First-principles data

compound	system	theory	partial charge on Sc from IAO population analysis [e]	intrinsic atomic orbital (IAO) charge of the NH$_{2}$OH ligand [e]	average IAO charge per water ligand [e]	maximum hydrogen IAO charge [e]
[Sc(NH$_{2}$OH)(H$_{2}$O)$_{6}$]3+ in water	capped octahedral, singlet, ligand bound by 1 O on N, protonated at amine N; ligand, in any protonation state: hydroxylamine	ωB97M-V/SMD//B3LYP-D4 with no outer waters	1.49	0.34	0.19	0.444